Simulation summary

| crystal | space group | case | theory | average nearest-neighbor outward relaxation at the defect site [Å] | largest host-atom relaxation distance [Å] |
|---|---|---|---|---|---|
| Ag3TaSSe3 | R3m | neutral V_Ag center, 32-atom supercell | DFT-r2SCAN | -0.135 | 0.145 |
| LaNiRhSn2 | P4/nmm | neutral Rh-on-Ni antisite, 30-atom cell | DFT-r2SCAN | 0.061 | 0.086 |